{"compound": "amorphous Si3N4 with 4.3 NH2 and 4.3 NH per nm²", "system": "reaction [CHO2]* + MoO2Cl2 → Cl* + [CHO2]MoO2Cl at a full inhibitor layer of HCOOH (bound by HCOOH + NH2* → CHO2* + NH3; 4.3 per nm²), less one molecule per cell,, 1.16 nm² cell", "method": "ωB97M-V//r2SCAN+rVV10", "remark": "not checked against measurements; an unconfirmed saddle; its edge-sharing tetrahedra may be unusually reactive; one patch of a glass that a learned potential made; the slab has a lower form", "ΔE‡ relative to the separated reactants [eV]": 0.58, "activation barrier relative to the adsorbed state [eV]": 1.82}
{"compound": "a-SiO2 with an OH site density of 4.1 sites/nm²", "system": "reaction O-H* + RuO4 → O-RuO3(OH)* at a full inhibitor layer of trimethoxy(phenyl)silane (bound by SiPh(OMe)3 + H* → SiC8H11O2* + CH4O; 2.1 per nm²), less one molecule per cell,, cell footprint 1.45 nm²", "method": "rev-vdW-DF2//r2SCAN+rVV10", "remark": "not checked against measurements; a lower path may exist; one patch of a glass that a learned potential made; the reference layer relaxed to a lower form; the slab has a lower form", "ΔE‡ relative to the separated reactants [eV]": 0.96, "activation barrier relative to the adsorbed state [eV]": 1.43, "increase in TS energy caused by the inhibitor, relative to the uninhibited surface, each at its best site [eV]": 0.25}
{"compound": "bare Mo(110) slab", "system": "reaction MoO2(acac)2 → MoO2(acac)2* (between the inhibitors; MoO2(acac)2 = bis(acetylacetonato)dioxomolybdenum) at a full inhibitor layer of bis(dimethylamino)dimethylsilane (bound by SiMe2(NMe2)2 → SiC6H17N2* + ½ H2; 2.0 per nm²), cell footprint 1.54 nm²", "method": "rev-vdW-DF2//r2SCAN+rVV10", "remark": "not checked against measurements; the inhibitors move aside, over an unknown barrier; the top may be a constrained point on the way into the layer", "ΔE‡ relative to the separated reactants [eV]": 0.34}
{"compound": "bare Ru(0001) slab", "system": "reaction [C2H3O2]* + HfCp2Cl2 → Cl* + [C2H3O2]Hf(C5H5)2Cl* (HfCp2Cl2 = dichlorobis(cyclopentadienyl)hafnium) at a full inhibitor layer of acetic acid (bound by AcOH → C2H3O2* + ½ H2; 7.6 per nm²), less one molecule per cell,, cell footprint 1.57 nm²", "method": "r2SCAN+rVV10", "remark": "not checked against measurements; from a constrained structure, not a true saddle", "ΔE‡ relative to the separated reactants [eV]": 1.40, "activation barrier relative to the adsorbed state [eV]": 1.89}
{"compound": "a-Al2O3 with an OH site density of 7.2 sites/nm²", "system": "reaction O-H* + MoCp2H2 → O-MoH2(C5H5)* + CpH (MoCp2H2 = bis(cyclopentadienyl)dihydridomolybdenum) at a full inhibitor layer of bis(dimethylamino)dimethylsilane (bound by SiMe2(NMe2)2 + H* → SiC4H12N* + C2H7N; 1.8 per nm²), less one molecule per cell,, cell footprint 1.11 nm²", "method": "optB88-vdW//r2SCAN+rVV10", "remark": "not checked against measurements; one patch of a glass that a learned potential made; the slab has a lower form", "ΔE‡ relative to the separated reactants [eV]": 0.59, "activation barrier relative to the adsorbed state [eV]": 1.88, "increase in TS energy caused by the inhibitor, relative to the uninhibited surface, each at its best site [eV]": 0.27, "adsorbed-product state energy with respect to the isolated reactants [eV]": -0.06, "net reaction energy with reactants and products at infinite separation [eV]": 0.49}
{"compound": "bare Cu(111) slab", "system": "reaction Hf(NMe2)4 → Hf(NMe2)3* + NMe2* (Hf(NMe2)4 = tetrakis(dimethylamido)hafnium) at a full inhibitor layer of methanethiol (bound by MeSH → CH3S* + ½ H2; 6.1 per nm²), cell footprint 1.48 nm²", "method": "rev-vdW-DF2//r2SCAN+rVV10", "remark": "not checked against measurements; a surface atom is drawn up, over an unknown barrier; an unconfirmed saddle", "ΔE‡ relative to the separated reactants [eV]": 1.55, "activation barrier relative to the adsorbed state [eV]": 2.14}
{"compound": "a-HfO2 with an OH site density of 6.7 sites/nm²", "system": "reaction O-H* + Hf(NEtMe)4 → O-Hf(NEtMe)3* + HNEtMe (Hf(NEtMe)4 = tetrakis(ethylmethylamido)hafnium) at a full inhibitor layer of trimethoxy(propyl)silane (bound by Si(nPr)(OMe)3 + H* → SiC5H13O2* + CH4O; 2.5 per nm²), cell footprint 1.19 nm²", "method": "HSE06-D3(BJ)//r2SCAN+rVV10", "remark": "not checked against measurements; from a constrained structure, not a true saddle; one patch of a glass that a learned potential made", "ΔE‡ relative to the separated reactants [eV]": 3.31, "activation barrier relative to the adsorbed state [eV]": 4.10, "increase in TS energy caused by the inhibitor, relative to the uninhibited surface, each at its best site [eV]": 5.50}
{"compound": "bare W(110)", "system": "reaction [C8H20NSi]* + HfCl4 → Cl* + [C8H20NSi]HfCl3* at a full inhibitor layer of butyl(dimethylamino)dimethylsilane (bound by SiMe2(nBu)(NMe2) → SiC8H20N* + ½ H2; 2.0 per nm²), less one molecule per cell,, 1.48 nm² cell", "method": "rev-vdW-DF2//r2SCAN+rVV10", "remark": "not checked against measurements; from a constrained structure, not a true saddle", "ΔE‡ relative to the separated reactants [eV]": 0.53, "activation barrier relative to the adsorbed state [eV]": 1.04}
{"compound": "disordered RuO2 layer on Ru(0001), with 3.8 OH per nm² (a model of ruthenium's native oxide)", "system": "reaction HfCl4 → HfCl3* + Cl*, 1.57 nm² cell", "method": "optB88-vdW//r2SCAN+rVV10", "remark": "r2SCAN+rVV10 missed its lab check on barriers; from a constrained structure, not a true saddle; its electronic state is in doubt; one patch of a glass that a learned potential made", "ΔE‡ relative to the separated reactants [eV]": -1.86}
{"compound": "bare TiN(100) surface", "system": "reaction RuO4 → RuO3* + O* at a full inhibitor layer of isopropanol (bound by iPrOH → C3H7O* + ½ H2; 5.0 per nm²), less one molecule per cell,, cell footprint 1.78 nm²", "method": "rev-vdW-DF2//r2SCAN+rVV10", "remark": "not checked against measurements; from a constrained structure, not a true saddle; its electronic state is in doubt", "ΔE‡ relative to the separated reactants [eV]": -6.65, "increase in TS energy caused by the inhibitor, relative to the uninhibited surface, each at its best site [eV]": -1.03}